Calculated properties

With r2SCAN+D3(BJ), we obtain for Lu₄N₂TeSSe in Cm a ΔH<sub>mix</sub> relative to Lu<sub>4</sub>N<sub>2</sub>S<sub>2</sub>Se (C2/m) and Lu<sub>4</sub>N<sub>2</sub>Te<sub>2</sub>Se (C2/m) of 23.52 meV per atom.